{"formula": "C", "sg": "Fd-3m", "case": "Mg–Mg defect pair (Mg_C–Mg_C), lowest-energy configuration for each charge state", "xc": "r2SCAN meta-GGA", "relaxation volume (charge state -2, electron reservoir at the VBM) [Å^3]": 18.1, "relaxation volume (charge state -2, electron reservoir at the CBM) [Å^3]": 16.5, "dE_f/dε_∥ ((001) biaxial strain, tension positive, charge state -2, E_F = E_VBM) [meV/%]": -910, "strain derivative of the defect formation energy for uniaxial stress along [110] (tensile strain positive), charge state -2, E_F at the VBM, minimum over defect orientations [meV/%]": -591, "maximum strain derivative of the defect formation energy over orientations, uniaxial tension along [110], charge state -2, Fermi level at the VBM [meV/%]": -308}
{"formula": "sapphire (Al2O3)", "case": "Hf–Si defect pair (Hf_Al–Si_Al), lowest-energy configuration for each charge state", "xc": "DD-r2SCAN", "remark": "the pair may not be bound; not checked against measurements", "relaxation volume (charge state +2, electron reservoir at the VBM) [Å^3]": 8.5, "relaxation volume (charge state +2, electron reservoir at the CBM) [Å^3]": 24.6, "dE_f/dε_∥ ((001) biaxial strain, tension positive, charge state +2, E_F = E_VBM) [meV/%]": -83, "strain derivative of the defect formation energy for uniaxial stress along [100] (tensile strain positive), charge state +2, E_F at the VBM, minimum over defect orientations [meV/%]": -48, "maximum strain derivative of the defect formation energy over orientations, uniaxial tension along [100], charge state +2, Fermi level at the VBM [meV/%]": -15}
{"formula": "zinc-blende InP", "case": "Ca–vacancy defect pair (Ca_In–V_In), in the most stable geometry along its diffusion pathway", "xc": "GGA-PBEsol", "remark": "the pair may not be bound; a rival form or path lies close; the same calculation in r2SCAN missed its lab check", "relaxation volume (charge state -4, electron reservoir at the VBM) [Å^3]": -16.6, "relaxation volume (charge state -4, electron reservoir at the CBM) [Å^3]": -68.0}
{"formula": "4H-SiC", "case": "B–Cl defect pair (B_C–Cl_C), lowest-energy configuration for each charge state", "xc": "r2SCAN meta-GGA", "remark": "not checked against measurements", "relaxation volume (charge state +1, electron reservoir at the VBM) [Å^3]": 16.2, "relaxation volume (charge state +1, electron reservoir at the CBM) [Å^3]": 16.5, "dE_f/dε_∥ ((001) biaxial strain, tension positive, charge state +1, E_F = E_VBM) [meV/%]": -448, "strain derivative of the defect formation energy for uniaxial stress along [100] (tensile strain positive), charge state +1, E_F at the VBM, minimum over defect orientations [meV/%]": -180, "maximum strain derivative of the defect formation energy over orientations, uniaxial tension along [100], charge state +1, Fermi level at the VBM [meV/%]": -176}
{"formula": "wurtzite AlN", "sg": "P63mc", "case": "Hf–Zn defect pair (Hf_Al–Zn_Al), lowest-energy configuration for each charge state", "xc": "HSE06 hybrid DFT", "remark": "not checked against measurements", "relaxation volume (charge state +1, electron reservoir at the VBM) [Å^3]": 11.9, "relaxation volume (charge state +1, electron reservoir at the CBM) [Å^3]": 18.9, "dE_f/dε_∥ ((001) biaxial strain, tension positive, charge state +1, E_F = E_VBM) [meV/%]": -238, "strain derivative of the defect formation energy for uniaxial stress along [100] (tensile strain positive), charge state +1, E_F at the VBM, minimum over defect orientations [meV/%]": -85, "maximum strain derivative of the defect formation energy over orientations, uniaxial tension along [100], charge state +1, Fermi level at the VBM [meV/%]": -84}
{"formula": "zinc-blende GaAs", "case": "Se–vacancy defect pair (Se_As–V_Ga), lowest-energy configuration for each charge state", "xc": "r2SCAN meta-GGA", "relaxation volume (charge state -2, electron reservoir at the VBM) [Å^3]": -12.7, "relaxation volume (charge state -2, electron reservoir at the CBM) [Å^3]": -48.1, "dE_f/dε_∥ ((001) biaxial strain, tension positive, charge state -2, E_F = E_VBM) [meV/%]": 66, "strain derivative of the defect formation energy for uniaxial stress along [110] (tensile strain positive), charge state -2, E_F at the VBM, minimum over defect orientations [meV/%]": 31, "maximum strain derivative of the defect formation energy over orientations, uniaxial tension along [110], charge state -2, Fermi level at the VBM [meV/%]": 34}
{"formula": "β-Ga2O3", "sg": "C2/m", "case": "C–Zr defect pair (C_O–Zr_Ga), lowest-energy configuration for each charge state", "xc": "r2SCAN meta-GGA", "remark": "the pair may not be bound; not checked against measurements", "relaxation volume (charge state +1, electron reservoir at the VBM) [Å^3]": 11.6, "relaxation volume (charge state +1, electron reservoir at the CBM) [Å^3]": 18.8, "dE_f/dε_∥ ((001) biaxial strain, tension positive, charge state +1, E_F = E_VBM) [meV/%]": -369, "rate of change of formation energy with axial tensile strain, stress applied along [100] only, charge +1, electron chemical potential at the valence band maximum [meV/%]": -127}
{"formula": "monoclinic HfO2", "sg": "P21/c", "case": "Lu on Hf's site next to Sc on Hf's site, in its lowest form at each charge", "xc": "HSE06 hybrid DFT", "remark": "not checked against measurements", "defect relaxation volume for q = 0 [Å^3]": 7.4, "rate of change of formation energy with (001) in-plane biaxial tensile strain at charge 0 [meV/%]": -136, "strain derivative of the defect formation energy under uniaxial tension along [100], charge state 0 [meV/%]": -76}
{"formula": "α-quartz SiO2", "sg": "P3221", "case": "As–S defect pair (As_Si–S_O), lowest-energy configuration for each charge state", "xc": "r2SCAN meta-GGA", "remark": "not checked against measurements", "defect relaxation volume for q = 0 [Å^3]": 28.9}
{"formula": "wurtzite GaN", "case": "Mn–Li defect pair (Mn_Ga–Li_i), lowest-energy configuration for each charge state", "xc": "r2SCAN meta-GGA", "remark": "not checked against measurements", "defect relaxation volume for q = 0 [Å^3]": 8.1, "rate of change of formation energy with (001) in-plane biaxial tensile strain at charge 0 [meV/%]": -165, "strain derivative of the defect formation energy for uniaxial stress along [100] (tensile strain positive), charge state 0, minimum over defect orientations [meV/%]": -60, "highest slope of formation energy vs. tensile strain among defect orientations, uniaxial stress along [100], charge 0 [meV/%]": -47}
{"formula": "monoclinic ZrO2", "sg": "P21/c", "case": "Cl–La defect pair (Cl_O–La_Zr), lowest-energy configuration for each charge state", "xc": "HSE06 hybrid DFT", "remark": "not checked against measurements", "defect relaxation volume for q = 0 [Å^3]": 16.2, "rate of change of formation energy with (001) in-plane biaxial tensile strain at charge 0 [meV/%]": -465, "strain derivative of the defect formation energy under uniaxial tension along [100], charge state 0 [meV/%]": -75}
{"formula": "HfSiO4", "sg": "I41/amd", "case": "P on Si's site next to P on Si's site, in its lowest form at each charge", "xc": "HSE06 hybrid DFT", "remark": "not checked against measurements", "defect relaxation volume for q = 0 [Å^3]": 2.8, "rate of change of formation energy with (001) in-plane biaxial tensile strain at charge 0 [meV/%]": -20, "strain derivative of the defect formation energy for uniaxial stress along [100] (tensile strain positive), charge state 0, minimum over defect orientations [meV/%]": -11, "highest slope of formation energy vs. tensile strain among defect orientations, uniaxial stress along [100], charge 0 [meV/%]": -9}
{"formula": "cubic Y2O3", "case": "F–Zr defect pair (F_O–Zr_Y), lowest-energy configuration for each charge state", "xc": "r2SCAN meta-GGA", "remark": "not checked against measurements", "relaxation volume (charge state -1, electron reservoir at the VBM) [Å^3]": 3.6, "relaxation volume (charge state -1, electron reservoir at the CBM) [Å^3]": -0.8}
{"formula": "sphalerite ZnSe", "case": "Se self-interstitial, lowest-energy configuration for each charge state", "xc": "HSE06 hybrid DFT", "remark": "not checked against measurements", "relaxation volume (charge state +1, electron reservoir at the VBM) [Å^3]": 32.9, "relaxation volume (charge state +1, electron reservoir at the CBM) [Å^3]": 44.4, "(dE_f/dε_∥)_min over orientations, (001) biaxial strain, tension positive, q = +1, E_F = E_VBM [meV/%]": -163, "largest (most positive) strain derivative of the formation energy among defect orientations, (001) biaxial tension, charge state +1, Fermi level at the valence band maximum [meV/%]": -77, "strain derivative of the defect formation energy for uniaxial stress along [110] (tensile strain positive), charge state +1, E_F at the VBM, minimum over defect orientations [meV/%]": -88, "maximum strain derivative of the defect formation energy over orientations, uniaxial tension along [110], charge state +1, Fermi level at the VBM [meV/%]": -30}